DFT results

- Ca6GaAl (space group I4/mmm), (100) surface, 13.1 Å film: HISS work function φ 3.03 eV
- Cu₂Ag (space group P3₁12, no. 151), (112̄0) facet, 8.4 Å thick layer: mBEEF work function φ 4.39 eV
- La₂AsSb, (110)-oriented film, ≈9-Å-thick layer, film plane {100} in the underlying cubic frame: DFT (PBEsol) work function φ 3.76 eV
- RhIn2 (space group P-62m), (10-10) surface, 12.8 Å film: r2SCAN meta-GGA work function φ 4.14 eV